compound	symmetry	theory	remark	ΔH$_f$ [eV atom⁻¹]
CdSrS$_2$O$_8$	R$\bar{3}$	DFT-r2SCAN	-	-2.0
ZrCo3Si2	P6/mmm	AM05	-	-0.8
V$_2$Mo	Fd$\bar{3}$m	DFT-HSE06	doubtful: it includes the strain energy of another functional's geometry	0.0
Ga4PBi2Sb	R3m	DFT-HSE06	-	-0.1